First-principles data

the gas-phase protolysis Ni(OH)Cl + H2O → Ni(OH)2 + HCl
functional: PBE0-D3(BJ)//ωB97X-D3(BJ)
remark: the same calculation in ωB97M-V missed its lab check on transition metals' reaction enthalpies
reaction enthalpy at 298 K: 75.9 kJ/mol

the gas-phase insertion HfF4 + SiHCl → Hf(SiHClF)F3
functional: CCSD(T)//ωB97X-D3(BJ)
remark: the same calculation in ωB97M-V missed its lab check on transition metals' reaction enthalpies; an atom bridges the metal and another atom in the product
reaction enthalpy at 298 K: -96.3 kJ/mol

the gas-phase protolysis MnCp2 + PH3 → Mn(PH2)Cp + CpH
functional: ωB97M-V//ωB97X-D3(BJ)
remark: this method missed its lab check on transition metals' reaction enthalpies; a ground state's spin is unsure
reaction enthalpy at 298 K: 68.4 kJ/mol
Gibbs energy of reaction at 100 °C and 1 bar: 54.8 kJ/mol
Gibbs energy of reaction at 200 °C and 1 bar: 50.9 kJ/mol
Gibbs energy of reaction at 300 °C and 1 bar: 46.9 kJ/mol
Gibbs energy of reaction at 400 °C and 1 bar: 42.9 kJ/mol

the gas-phase ligand exchange MoO2I2 + TiCl4 → MoO2ClI + TiCl3I
functional: CCSD(T)//ωB97X-D3(BJ)
remark: not checked against measurements
reaction enthalpy at 298 K: 11.8 kJ/mol

the gas-phase ligand exchange YCp3 + AlCl3 → YCp2Cl + AlCpCl2
functional: ωB97M-V//ωB97X-D3(BJ)
remark: not checked against measurements
reaction enthalpy at 298 K: 6.4 kJ/mol
Gibbs energy of reaction at 100 °C and 1 bar: -15.2 kJ/mol
Gibbs energy of reaction at 200 °C and 1 bar: -20.4 kJ/mol
Gibbs energy of reaction at 300 °C and 1 bar: -25.4 kJ/mol
Gibbs energy of reaction at 400 °C and 1 bar: -30.4 kJ/mol

gas-phase formation of Sc(OH)3 and HBr from Sc(OH)2Br and H2O by protonolysis
functional: CCSD(T)//ωB97X-D3(BJ)
remark: the same calculation in ωB97M-V missed its lab check on transition metals' reaction enthalpies; a structure keeps a stray imaginary mode
reaction enthalpy at 298 K: 50.3 kJ/mol

the gas-phase ligand exchange SiH3N(CH3)2 + SiH(CH3)3 → SiH4 + Si(CH3)3(N(CH3)2)
functional: ωB97M-V//ωB97X-D3(BJ)
remark: not checked against measurements
reaction enthalpy at 298 K: -13.6 kJ/mol
Gibbs energy of reaction at 100 °C and 1 bar: -5.0 kJ/mol
Gibbs energy of reaction at 200 °C and 1 bar: -2.3 kJ/mol
Gibbs energy of reaction at 300 °C and 1 bar: 0.4 kJ/mol
Gibbs energy of reaction at 400 °C and 1 bar: 3.2 kJ/mol

gas-phase protolysis Sc(Me-amd)Cp2 + HCOOH → Sc(HCOO)Cp2 + HMe-amd, HMe-amd: N,N'-dimethylacetamidine, Me-amd: N,N'-dimethylacetamidinate
functional: ωB97M-V//ωB97X-D3(BJ)
remark: this method missed its lab check on transition metals' reaction enthalpies
reaction enthalpy at 298 K: -48.8 kJ/mol
Gibbs energy of reaction at 100 °C and 1 bar: -49.8 kJ/mol
Gibbs energy of reaction at 200 °C and 1 bar: -51.3 kJ/mol
Gibbs energy of reaction at 300 °C and 1 bar: -53.1 kJ/mol
Gibbs energy of reaction at 400 °C and 1 bar: -55.0 kJ/mol